Simulation summary

HSEsol run on AlCuAu2 (#123) finished: density of states N(E) averaged over approximately E_F ± 0.2 eV = 0.204 states/eV per atom, average v_F = 13.79 10⁵ m/s